Calculated properties

reaction MoH2Cp2* → MoHCp2* + H* on Mo(111) | harmonic transition-state theory on rev-vdW-DF2 (remark: this method missed its lab check on barriers; it probably has a faster way to split) | log10 of the forward rate constant in s⁻¹ (200 °C) 12.6 | log10 of the forward rate constant in s⁻¹ (300 °C) 12.7 | log10 of the forward rate constant in s⁻¹ (400 °C) 12.7 | log10 of the backward rate constant in s⁻¹ (300 °C, per site at unit coverages) -1.1 | log10 of the reaction probability per collision from the gas (300 °C) 0.0
aqueous conversion of [Al(C3H7NO2)(OH)(H2O)4]²⁺ (octahedral, singlet, ligand bound by 1 carboxyl O, protonated at amine N) to [Al(C3H6NO2)(H2O)4]²⁺ (octahedral, singlet, ligand bound by 1 amine N and 1 carboxyl O), balanced by liquid water; ligand, in any protonation state: L-alaninate | r2SCAN-D4/SMD//B3LYP-D4 with no outer waters (remark: not checked against measurements) | standard Gibbs energy change at 25 °C 5.3 kJ/mol
amorphous InGaZnO_x (In/Ga/Zn molar ratio 2/3/1), O atom (bonded to 1 In, 1 Ga and 1 Zn; to 1 In, 2 Ga and 1 Zn without the defect; 1.95 Å from the defect) at an O vacancy (charge +2; the missing O was bonded to 2 Ga and 1 Zn; nearest metals Zn at 1.6 Å, Ga at 2.4 Å, Ga at 2.7 Å, Zn at 3.5 Å and Ga at 3.5 Å) | HSE06 on r2SCAN geometries (remark: such values missed their lab check; a learned potential made the glass) | quadrupole coupling C_Q of ¹⁷O 4.55 MHz
H interstitial near the o-Hf$_{0.5}$Zr$_{0.5}$O$_2$(100)/a-SiO$_2$ interface, 2.8 Å into the amorphous SiO2 from interface 2, bonded to 1 O at charge +1, bonded to 1 Si + 1 Zr at charge -1, Fermi level at the VBM of orthorhombic Hf0.5Zr0.5O2, against H2 molecules | HSE (remark: one site in one model; its depth differs with its charge; not checked against measurements) | formation energy (charge +1) -2.82 eV | formation energy (charge -1) 4.61 eV
monoclinic (P21/c) ZrO2 with Gd on 6.25% of the cation sites, Si on 3.12% of the cation sites and compensating vacancies on 1.56% of the O sites, stress-free, one quasi-random Zr29Gd2SiO63 cell | r2SCAN+rVV10 (remark: not checked against measurements; 4f levels left out) | calculated band gap (counting any defect levels) 4.18 eV
Al (aluminum) (space group No. 225), niobium on an aluminum site at a coherent twin boundary (CTB) on (111), vs. its position in the bulk host | RPBE on rescaled r2SCAN geometries (VASP) (remark: not checked against measurements; the reference site may not be converged) | site energy (0.0 Å from the fault's middle, in hexagonal stacking) -0.054 eV | site energy (2.3 Å from the fault's middle, in cubic stacking) 0.152 eV
interstitial O in amorphous In-Ga-Zn oxide (In:Ga:Zn = 3:1:1), at a site where it rests at charge 0 as a peroxide ion, with O bonded to Ga at 1.97 Å, In at 2.19 Å, and O bonded to Zn at 2.01 Å, In at 2.20 Å | HSE06 (relaxed in HSE06) (remark: a learned potential made the glass; not checked against measurements, and a related check on crystals missed; one site in one model; a lower form of another sort isn't counted) | effective correlation energy U -1.39 eV
H-containing amorphous SiBCN (8 at.% H, simulated as Si$_{28}$B$_{24}$N$_{54}$C$_8$H$_{10}$), one CH4 molecule, at one cell's bottleneck, in a ring of 4 Si, 3 B and 7 N atoms, centred 1.54 Å from the nearest atom of the undisturbed glass, closest contact H to B 1.56 Å, at the transition state | r2SCAN+rVV10 (remark: the glass is a bond-switching model; for the intact gas, which may also react with the glass) | harmonic wavenumber of the guest with the glass held still (13th highest mode) 450 cm-1 | harmonic wavenumber of the guest with the glass held still (14th highest mode) 430 cm-1
amorphous InGaZnO$_4$ with a low mass density of 4.75 g cm⁻³, O atom (bonded to 2 In, 1 Ga and 1 Zn; 3.39 Å from the defect) at an O vacancy (charge 0; the missing O was bonded to 3 In and 1 Ga; nearest metals In at 1.6 Å, In at 2.2 Å, In at 2.5 Å, Ga at 2.6 Å and Zn at 3.4 Å) | r²SCAN (remark: not checked against measurements; a learned potential made the glass; with the core hole its sign may differ) | initial-state O 1s binding-energy shift (relative to its element's mean in the defect-free film) -0.01 eV | initial-state O 1s binding-energy shift (relative to the same atom without the defect) 0.10 eV
amorphous InGaZnO_x (In/Ga/Zn molar ratio 1/3/2), O atom (bonded to 1 In, 1 Ga and 2 Zn; to 1 In, 1 Ga and 1 Zn without the defect; 3.06 Å from the defect) at an O vacancy holding one H (charge -1; as H on metal; the missing O was bonded to 1 In and 2 Ga; nearest metals Ga at 1.5 Å, Ga at 1.7 Å, In at 2.7 Å, Zn at 3.1 Å and In at 3.5 Å) | LAK on r2SCAN geometries (remark: such values missed their lab check; a learned potential made the glass; metals trap two of the electrons, and in HSE06 such forms are almost never as stable as charge +1) | quadrupole coupling C_Q of ¹⁷O -2.71 MHz
a-Si$_3$N$_4$ with 4.3 NH$_2$/nm² and 4.3 NH/nm², reaction [C3H4F3S]* + MoO2Cl2 → Cl* + [C3H4F3S]MoO2Cl at a full inhibitor layer of CF3C2H4SH (bound by CF3C2H4SH + NH2* → C3H4SF3* + NH3; 3.4 per nm²), less one molecule per cell,, 1.16 nm² slab cell, gas phase at 10 Pa | transition-state theory on r2SCAN+rVV10 (remark: not checked against measurements; a higher saddle may lie on the way; a lower path may exist; an unconfirmed saddle; its edge-sharing tetrahedra may be unusually reactive; one patch of a glass that a learned potential made; the reference layer relaxed to a lower form; the slab has a lower form; with estimated vibrations) | log10 of the prefactor of the reaction from the adsorbed state in s⁻¹ (400 °C) 13.2 | log10 of the rate constant of the reaction from the adsorbed state in s⁻¹ (400 °C) 0.9
6-atom copper nucleus on α-cristobalite SiO$_2$(101) bearing 4.9 single (non-geminal) silanols per nm², most stable configuration found, no reaction with the surface | rev-vdW-DF2 (remark: the same calculation in r2SCAN+rVV10 missed its lab check; may include a change of the surface itself; a cluster changed between flat and heaped in this method; the flat form isn't level) | energy to detach one atom as an isolated adatom 2.54 eV
gas-phase dissociative ionization e⁻ + ZnPh → Zn⁺ + Ph + 2 e⁻ | B2GP-PLYP-D3(BJ)//ωB97X-D3(BJ) (remark: not checked against measurements) | thermochemical threshold energy at 0 K 10.40 eV
Rh_i in amorphous HfO$_2$, charge q = +2, E$_F$ − E$_{VBM}$ = E$_g$/2, mean of the per-cell minimum-energy sites | r2SCAN+rVV10 on r2SCAN geometries (remark: not checked against measurements; a learned potential made the glass; the glass settled further in some cells) | solution energy (against bulk Rh) 2.48 eV | solution energy (against a free Rh atom) -3.31 eV
B-tantalum pentoxide, molybdenum at the tantalum position | G₀W₀@r2SCAN + r2SCAN relaxation energies (remark: less sure for a partly filled d or f shell; the host's gap is unsure; not converged with the cell's size; not checked against measurements) | transition level above valence band (+1/0) 2.97 eV
non-crystalline HfO$_2$ with 6.7 surface OH groups per square nanometer, reaction O-H* + Hf(NMe2)4 → O-Hf(NMe2)3* + HNMe2 (Hf(NMe2)4 = tetrakis(dimethylamido)hafnium) at a full inhibitor layer of chlorotrimethylsilane (bound by SiMe3Cl + H* → SiC3H9* + HCl; 2.5 per nm²), 1.19 nm² surface unit cell | r2SCAN+rVV10 (remark: not checked against measurements; a surface atom is drawn up, over an unknown barrier; one patch of a glass that a learned potential made) | reaction energy (from the separated reactants to the adsorbed products) -0.55 eV | reaction energy (from the separated reactants to the separated products) -0.04 eV